Compound; Symmetry; Case; Method; Remark; Substitution energy E_sub [eV]
monoclinic Al4C3; No. 12; Ge incorporated on the Al sublattice (GeAl) (site 1 of 2), under +1.2% of biaxial strain in the (11-20) plane, 1 in 16; PET-MAD-S 1.6 (machine-learned potential); -; 1.5
rhombohedral GaAl3O6; No. 146; Hg incorporated on the Ga sublattice (HgGa), 1 in 4; PBEsol+D3(BJ); doubtful: it includes the strain energy of another functional's geometry; 6.5
monoclinic Ga2In6PAs7; No. 6; Si incorporated on the Ga sublattice (SiGa) (next to 3 As and 1 P), 1 in 4; DFT-PBEsol; doubtful; 1.0
rhombohedral Sn2Pb2S3Se; No. 160; P incorporated on the S sublattice (PS) (next to 6 Sn), 1 in 12; DFT-PBE; -; 1.2
A15 IrMo3; -; Ni incorporated on the Ir sublattice (NiIr), 1 in 8; DFT-PBEsol; -; 0.5
monoclinic ZrHf2S2Se4; No. 8; N incorporated on the Se sublattice (NSe) (site 4 of 4), 1 in 12; optB88-vdW; doubtful: it includes the strain energy of another functional's geometry; 0.2
AlBN2; Pmc21; Zn dopant on a B site, sublattice concentration 1/16; BLYP; doubtful: it includes the strain energy of another functional's geometry; 3.4
orthorhombic Ti3SrBa2O9; No. 38; La incorporated on the Ba sublattice (LaBa) (site 1 of 2), 1 in 4; DFT-PBEsol; -; -1.4
rhombohedral Hg2MgLi4Ge; No. 160; Pb incorporated on the Hg sublattice (PbHg) (8-fold site), 1 in 8; PBE+D3(BJ); doubtful: it includes the strain energy of another functional's geometry; 0.4
hexagonal Mo3NbN4; No. 187; W incorporated on the Nb sublattice (WNb), 1 in 4; DFT-PBEsol; -; 1.4
bcc Fe; -; Co substitutional (CoFe), 1 in 32; MACE-MPA-0 (machine-learned potential); -; -0.1
monoclinic Ge3Si3N8; No. 6; O incorporated on the N sublattice (ON) (site 6 of 8), 1 in 16; MACE-MPA-0 (machine-learned potential); -; -1.8
Sc2In2GaN5; Cm; O substituting for N (site 4 of 5), 1 in 15; DFT-PBEsol; -; -1.8
cubic Ge3N4; No. 220; C incorporated on the N sublattice (CN), 1 in 16; rSCAN; doubtful: it includes the strain energy of another functional's geometry; 2.2
hexagonal NbSiC2; No. 186; Ta incorporated on the Nb sublattice (TaNb), 1 in 8; DFT (r2SCAN); doubtful: it includes the strain energy of another functional's geometry; -0.1
Mg4ZnO5; R-3m; Ag substituting for Zn, 1 in 4; DFT (r2SCAN); -; 4.1
cubic ZnMg3O4; No. 221; N incorporated on the O sublattice (NO) (next to 6 Mg), 1 in 16; DFT-PBE; -; 6.0
Na3As-type Li3P; -; Sn incorporated on the P sublattice (SnP), under +2% of biaxial strain in the (0001) plane, 1 in 18; DFT-PBEsol; -; 2.2
monoclinic MoSeS; No. 12; Te incorporated on the S sublattice (TeS) (site 2 of 2), 1 in 8; r2SCAN+rVV10; doubtful: it includes the strain energy of another functional's geometry; 1.3
TiZrS3Se; P3m1; In substituting for Zr, 1 in 4; rev-vdW-DF2; doubtful; 4.4
LiH; R-3m; Mn substituting for Li, under -2.4% of biaxial strain in the (111) plane, 1 in 16; DFT-PBEsol; -; 1.6
orthorhombic InMgBa2Ge2; No. 25; Mn incorporated on the Mg sublattice (MnMg), 1 in 4; DFT-PBEsol; -; 1.0
InSc2N3; Amm2; Pb substituting for In (site 1 of 2), 1 in 4; DFT (r2SCAN); doubtful: it includes the strain energy of another functional's geometry; 2.5
tetragonal Cd2SSe; No. 115; Cl incorporated on the S sublattice (ClS), under +3% of biaxial strain in the (001) plane, 1 in 8; MACE-MPA-0 (machine-learned potential); -; -0.2